1. C15 NaPt2: r²SCAN number of 5d electrons per platinum atom in filled states 9.0, band center ε_5d − E_F of occupied Pt states -2.83 eV
2. triclinic FeH2C8O8F12 (P-1): r2SCAN+U+rVV10 number of 3d electrons per iron atom in filled states 6.1, iron 3d band centre (filled states only, valence band top at zero) -3.27 eV, number of 1s electrons per hydrogen atom in filled states 0.4, hydrogen 1s band centre (filled states only, valence band top at zero) -9.76 eV, number of 2p electrons per carbon atom in filled states 1.5, carbon 2p band centre (filled states only, valence band top at zero) -8.44 eV